DFT results

orthorhombic As3 C2 Cu1 [No. 63] by DFT (LDA) -> calculated energy gap 0.00 eV
VSe4 [P4/mcc] by hybrid DFT (HSE06) -> ΔEf -0.39 eV atom⁻¹
rhombohedral Al1 B1 N2 [No. 160], at 3 GPa by PBEsol on HSE06 bands+SOC -> electron mobility (directional average, 300 K) 271.8 cm2/V·s, μe,ab (300 K) 237.2 cm2/V·s, electron mobility μe in the c direction at 300 K 340.9 cm2/V·s
orthorhombic Ba2 Ge3 Mn4 Pb1 [No. 38] by DFT-PBEsol -> net magnetic moment μ 0.81 μB per atom
monoclinic Ag1 Cu3 Rh1 [No. 8] by optB88-vdW -> average volume per atom 13.6 Å^3/atom
rhombohedral In1 Te1 [No. 166] by r2SCAN+D3(BJ) -> a 4.322 Å, unit-cell edge length c 26.75 Å, mass density 5.580 g/cm3, average nearest-neighbour interatomic distance 2.813 Å [measured: In1 Te1 (I4/mcm): density = 6.29 g/cm³ (298 K)]
rhombohedral Mg1 Rh5 [No. 155] by mBEEF -> DOS within ~0.2 eV of EF 1.319 states/eV per atom
trigonal Ca1 Ni1 O6 Ru1 [No. 149] by DFT (r2SCAN) -> net magnetic moment μ 0.22 μB per atom
tetragonal K1 Na4 Rb3 S4 [No. 107] by MACE-MPA-0 (machine-learned potential) -> S-wave velocity of the polycrystalline material 2.036 km/s, elastic Debye temperature θD 223.1 K
tetragonal Be1 Se2 Zn1 [No. 115] by DFT-PBEsol -> calculated energy gap 2.36 eV
ZrTi2NbN4 [R3m] by PET-OMAD-S (machine-learned potential) -> average volume per atom 10.2 Å^3/atom
rhombohedral Ba2 Br6 K1 Na1 [No. 146] by DFT-PBEsol (remark: doubtful) -> hole effective mass mh* harmonically averaged over directions 1.426 m_0